Calculated properties

1. HfMn2 (P63/mmc): r²SCAN G 91 GPa, Young modulus 207 GPa